* Sn3AlZn4Sr2 (C222), substitutional gallium on the zinc site (site 2 of 3), 1 in 12: r2SCAN meta-GGA substitution energy 0.2 eV
* Ta2W3Mo4 (P-3m1), (11-20) surface, 4.5 Å film: SG4 (remark: doubtful: it includes the strain energy of another functional's geometry) surface energy 3.3 J/m2
* Al4MgCa (F-43m), neutral aluminum vacancy defect, 48-atom cell: r2SCAN meta-GGA density of states within about 0.4 eV of the Fermi level 0.477 states/eV per atom
* Mo2WTe6 (P-6m2), neutral tellurium vacancy defect (site 2 of 3), 36-atom cell, from the pure elements: r2SCAN+rVV10 defect formation energy 3.0 eV
* PbPdTi (F-43m), substitutional gallium on the lead site, 1 in 8: DFT-LDA (remark: doubtful) net spin moment of the cell 0.000 μB, largest spin moment on one atom 0.000 μB
* Ga3Pd2Mg2 (001) (C2/m), 6.2 Å film: HSE06 hybrid DFT (remark: doubtful: it includes the strain energy of another functional's geometry) surface energy 1.4 J/m2
* Sr3SiO (Pnma), (001) surface, 3.5 Å film: AM05 ionization energy 1.3 eV
* Pt4Rh4Mo (100) (I4/mmm), 12.2 Å film: r2SCAN meta-GGA work function 5.1 eV